PBEsol on r²SCAN geometries run on interstitial Sn in amorphous WSi₂, largest interstitial voids as initial sites, relaxed, arithmetic mean over sites (remark: the same calculation in r2SCAN missed its lab check; a learned potential made the glass; a lower path may be missing; single hops understate the barrier to diffusion) finished: E_m of the easiest single hop = 1.02 eV, solution energy at the transition state of the lowest-barrier hop (bulk Sn reference) = 2.04 eV
PBEsol on r²SCAN geometries run on an extra Zn atom in amorphous MoN, relaxed from the largest voids, mean over sites (remark: the same calculation in r2SCAN missed its lab check; a learned potential made the glass; some hops end in hardly any well; other atoms move most in some hops; single hops understate the barrier to diffusion) finished: E_m of the easiest single hop = 0.94 eV, solution energy at the transition state of the lowest-barrier hop (bulk Zn reference) = 1.59 eV
PBEsol on r²SCAN geometries run on interstitial Re in amorphous Ru₄₆W₂₈N₂₆, largest interstitial voids as initial sites, relaxed, arithmetic mean over sites (remark: the same calculation in r2SCAN missed its lab check; a learned potential made the glass; single hops understate the barrier to diffusion) finished: E_m of the easiest single hop = 1.67 eV
PBEsol on r²SCAN geometries run on interstitial V in amorphous Mo₂C, largest interstitial voids as initial sites, relaxed, arithmetic mean over sites (remark: the same calculation in r2SCAN missed its lab check; a learned potential made the glass; single hops understate the barrier to diffusion) finished: E_m of the easiest single hop = 2.18 eV, solution energy at the transition state of the lowest-barrier hop (bulk V reference) = 2.15 eV
RPBE on r²SCAN geometries run on interstitial Ta in amorphous W₅₀Si₂₀N₃₀, largest interstitial voids as initial sites, relaxed, arithmetic mean over sites (remark: the same calculation in r2SCAN missed its lab check; a learned potential made the glass; other atoms move most in some hops; a lower path may be missing; some hops don't start from their lowest state; single hops understate the barrier to diffusion) finished: E_m of the easiest single hop = 2.40 eV
RPBE on r²SCAN geometries run on interstitial Pt in amorphous Ta₇₅Si₂₅, largest interstitial voids as initial sites, relaxed, arithmetic mean over sites (remark: the same calculation in r2SCAN missed its lab check; a learned potential made the glass; single hops understate the barrier to diffusion) finished: E_m of the easiest single hop = 0.83 eV, solution energy at the transition state of the lowest-barrier hop (bulk Pt reference) = 0.75 eV
PBEsol on r²SCAN geometries run on interstitial Pd in amorphous W₄N, largest interstitial voids as initial sites, relaxed, arithmetic mean over sites (remark: the same calculation in r2SCAN missed its lab check; a learned potential made the glass; some hops end in hardly any well; single hops understate the barrier to diffusion) finished: E_m of the easiest single hop = 1.99 eV
RPBE on r²SCAN geometries run on interstitial Ga in amorphous Ta₅₀C₂₅N₂₅, largest interstitial voids as initial sites, relaxed, arithmetic mean over sites (remark: the same calculation in r2SCAN missed its lab check; a learned potential made the glass; the glass settled further at some sites; single hops understate the barrier to diffusion) finished: E_m of the easiest single hop = 2.12 eV, solution energy at the transition state of the lowest-barrier hop (bulk Ga reference) = 3.04 eV
r2SCAN run on interstitial La in amorphous Ta₇₅Si₂₅, largest interstitial voids as initial sites, relaxed, arithmetic mean over sites (remark: this method missed its lab check; a learned potential made the glass; other atoms move most in some hops; single hops understate the barrier to diffusion) finished: E_m of the easiest single hop = 2.27 eV, solution energy at the transition state of the lowest-barrier hop (bulk La reference) = 5.49 eV
PBEsol on r²SCAN geometries run on interstitial Be in amorphous Zr₄₁Si₁₁N₄₈, largest interstitial voids as initial sites, relaxed, arithmetic mean over sites (remark: the same calculation in r2SCAN missed its lab check; a learned potential made the glass; the glass settled further at some sites; single hops understate the barrier to diffusion) finished: E_m of the easiest single hop = 1.17 eV, solution energy at the transition state of the lowest-barrier hop (bulk Be reference) = 0.69 eV
r2SCAN run on interstitial Zn in amorphous Ti₃₅Al₁₅N₅₀, largest interstitial voids as initial sites, relaxed, arithmetic mean over sites (remark: this method missed its lab check; a learned potential made the glass; single hops understate the barrier to diffusion) finished: E_m of the easiest single hop = 1.26 eV, solution energy at the transition state of the lowest-barrier hop (bulk Zn reference) = 2.67 eV
RPBE on r²SCAN geometries run on interstitial Hf in amorphous Pd₈₀Si₂₀, largest interstitial voids as initial sites, relaxed, arithmetic mean over sites (remark: the same calculation in r2SCAN missed its lab check; a learned potential made the glass; other atoms move most in some hops; single hops understate the barrier to diffusion) finished: E_m of the easiest single hop = 0.89 eV
RPBE on r²SCAN geometries run on an extra In atom in amorphous Cu50Ta50, relaxed from the largest voids, mean over sites (remark: the same calculation in r2SCAN missed its lab check; a learned potential made the glass; single hops understate the barrier to diffusion) finished: E_m of the easiest single hop = 0.99 eV
r2SCAN run on an extra Re atom in amorphous W39Si23N38, relaxed from the largest voids, mean over sites (remark: this method missed its lab check; a learned potential made the glass; the glass settled further at some sites; single hops understate the barrier to diffusion) finished: E_m of the easiest single hop = 1.65 eV, solution energy at the transition state of the lowest-barrier hop (bulk Re reference) = 2.51 eV
r2SCAN run on interstitial Sn in amorphous Ni₅₀Zr₅₀, largest interstitial voids as initial sites, relaxed, arithmetic mean over sites (remark: this method missed its lab check; a learned potential made the glass; some hops end in hardly any well; single hops understate the barrier to diffusion) finished: E_m of the easiest single hop = 1.10 eV
PBEsol on r²SCAN geometries run on an extra Na atom in amorphous Ni55W45, relaxed from the largest voids, mean over sites (remark: the same calculation in r2SCAN missed its lab check; a learned potential made the glass; single hops understate the barrier to diffusion) finished: E_m of the easiest single hop = 1.90 eV
r2SCAN run on interstitial Ge in amorphous Cu₅₀Zr₅₀, largest interstitial voids as initial sites, relaxed, arithmetic mean over sites (remark: this method missed its lab check; a learned potential made the glass; other atoms move most in some hops; single hops understate the barrier to diffusion) finished: E_m of the easiest single hop = 0.80 eV
PBEsol on r²SCAN geometries run on an extra Sb atom in amorphous MoN, relaxed from the largest voids, mean over sites (remark: the same calculation in r2SCAN missed its lab check; a learned potential made the glass; some hops end in hardly any well; single hops understate the barrier to diffusion) finished: E_m of the easiest single hop = 2.32 eV
RPBE on r²SCAN geometries run on interstitial Zn in amorphous W₆₄B₂₀N₁₆, largest interstitial voids as initial sites, relaxed, arithmetic mean over sites (remark: the same calculation in r2SCAN missed its lab check; a learned potential made the glass; single hops understate the barrier to diffusion) finished: E_m of the easiest single hop = 1.93 eV, solution energy at the transition state of the lowest-barrier hop (bulk Zn reference) = 3.16 eV
PBEsol on r²SCAN geometries run on interstitial Pt in amorphous Ru₅₀Ti₅₀, largest interstitial voids as initial sites, relaxed, arithmetic mean over sites (remark: the same calculation in r2SCAN missed its lab check; a learned potential made the glass; single hops understate the barrier to diffusion) finished: E_m of the easiest single hop = 1.17 eV
r2SCAN run on interstitial Nb in amorphous Ti₃₅Al₁₅N₅₀, largest interstitial voids as initial sites, relaxed, arithmetic mean over sites (remark: this method missed its lab check; a learned potential made the glass; single hops understate the barrier to diffusion) finished: E_m of the easiest single hop = 2.34 eV, solution energy at the transition state of the lowest-barrier hop (bulk Nb reference) = 2.75 eV
RPBE on r²SCAN geometries run on interstitial Pt in amorphous Ru₄₆W₂₈N₂₆, largest interstitial voids as initial sites, relaxed, arithmetic mean over sites (remark: the same calculation in r2SCAN missed its lab check; a learned potential made the glass; single hops understate the barrier to diffusion) finished: E_m of the easiest single hop = 1.09 eV
PBEsol on r²SCAN geometries run on interstitial P in amorphous WSi₂, largest interstitial voids as initial sites, relaxed, arithmetic mean over sites (remark: the same calculation in r2SCAN missed its lab check; a learned potential made the glass; single hops understate the barrier to diffusion) finished: E_m of the easiest single hop = 1.08 eV, solution energy at the transition state of the lowest-barrier hop (bulk P reference) = 0.98 eV
PBEsol on r²SCAN geometries run on an extra Au atom in amorphous TiB2, relaxed from the largest voids, mean over sites (remark: the same calculation in r2SCAN missed its lab check; a learned potential made the glass; the glass settled further at some sites; some hops end in hardly any well; single hops understate the barrier to diffusion) finished: E_m of the easiest single hop = 2.55 eV, solution energy at the transition state of the lowest-barrier hop (bulk Au reference) = 3.19 eV